Formula	Space group	Case	Theory	Remark	Result	experimental value
SrSiN2	P21/c	-	r²SCAN+rVV10	-	modulus of elasticity in shear 39 GPa; Young's modulus 104 GPa	-
NaInSi2O6	C2/c	-	DFT (r2SCAN)	-	crystallographic density D_x 4.13 g/cm^3; energy above the lowest-energy combination of other phases -23 meV/atom; cohesive energy 5.62 eV per atom	density 4.13 g/cm³ (pyroxene, calculated from X-ray cell)
Cu₂ZnSnS₄(112) surface	I4̄	-	DFT (r2SCAN)	may be polar	specific surface energy 0.5 J/m^2	-
Ruddlesden-Popper Sr₂TiO₄	-	-	DD-RSH-CAM with spin-orbit coupling	-	theoretical DD-RSH-CAM minimum direct gap minus fundamental gap 0.21 eV	-
huanzalaite (MgWO₄)	-	-	DFT (r2SCAN)	-	ΔE_f -2.7 eV per atom	formation enthalpy -345.2 kcal/mol (298 K)
Hf₂Zn(100) surface	I4/mmm	-	DFT (r2SCAN)	-	specific surface energy 2.1 J/m^2	-
AgZnGaS₃	I4̄2d	temperature: 600, bands: hse06, carriers: electrons, doping: 19	AMSET without the carriers' screening of phonons (r²SCAN's bands fitted to HSE06's, with spin-orbit coupling)	-	S (AMSET, n_e = 10¹⁹ cm⁻³, T = 600 K) -191 μV/K; n-type PF_max at 600 K calculated with AMSET 4.2 μW/(cm K²); maximum n-type power factor along the best axis at 600 K (AMSET) 4.3 μW/(cm K²); ratio of the maximum n-type power factor along the best axis to the worst-axis power factor at the same carrier concentration (AMSET, 600 K) 1.1; maximum n-type thermoelectric figure of merit at 600 K for an assumed κ_L 0.21	-
LaIr₂O₆(101̄1) surface	P3̄1m	-	DFT (r2SCAN)	-	specific surface energy 1.1 J/m^2	-
Zr₅Sn₃N	P6₃/mcm	-	DFT (r2SCAN)	-	magnetic moment 0.0 μ_B/atom	-
Sc₂CoIn	P4/mmm	wavelength: 633, thickness: 10	PBEsol, from the optical spectrum	-	ω_p,intra 4.14 eV	-
filled skutterudite SrFe₄Sb₁₂(111) surface	-	-	DFT (r2SCAN)	-	specific surface energy 0.9 J/m^2	-
CuZn₃InS₅	P1	-	r²SCAN's bands fitted to HSE06's (with spin-orbit coupling)	-	HSE06+SOC band gap of the bands used 2.18 eV	-